Q: What does ωB97X-D3(BJ) give for the transition state of the gas-phase protolysis MoCl2F3 + HF → MoClF4 + HCl (doublet path)?
A: The Mo-Cl distance (breaking bond) is 2.56 Å, the Mo-Cl Mayer bond order (breaking bond) is 0.59, the H-F distance (breaking bond) is 1.24 Å, the H-F Mayer bond order (breaking bond) is 0.34, the Mo-F distance (forming bond) is 2.05 Å and the Mo-F Mayer bond order (forming bond) is 0.51.

Q: What does ωB97X-D3(BJ) give for the reactant complex (RC) for the ligand-exchange reaction MoH₂Cl₂ + AlH₃ → MoH₃Cl + AlH₂Cl in the gas phase (spin triplet)?
A: The Mo-Cl distance (bond that the reaction breaks) is 2.25 Å, the Mo-Cl Mayer bond order (bond that the reaction breaks) is 1.11, the Al-H distance (bond that the reaction breaks) is 1.71 Å, the Al-H Mayer bond order (bond that the reaction breaks) is 0.45, the Mo-H distance (bond that the reaction forms) is 1.80 Å and the Mo-H Mayer bond order (bond that the reaction forms) is 0.48.

Q: What does ωB97X-D3(BJ) give for the product complex of the gas-phase ligand exchange MoCl4 + GeH4 → MoHCl3 + GeH3Cl (triplet)?
A: The Mo-Cl distance (bond that the reaction breaks) is 2.65 Å, the Mo-Cl Mayer bond order (bond that the reaction breaks) is 0.38, the Ge-H distance (bond that the reaction breaks) is 3.52 Å, the Ge-H Mayer bond order (bond that the reaction breaks) is 0.00, the Mo-H distance (bond that the reaction forms) is 1.66 Å and the Mo-H Mayer bond order (bond that the reaction forms) is 0.97.

Task: estimate the ωB97X-D3(BJ) result for the gas-phase insertion MoCl5 + SiHCl → Mo(SiHCl2)Cl4.
Answer: Mo-Cl distance (reacting bond in the first reactant) 2.28 Å, Mo-Cl Mayer bond order (reacting bond in the first reactant) 1.13 and Hirshfeld charge on the Mo in the first reactant 0.65 e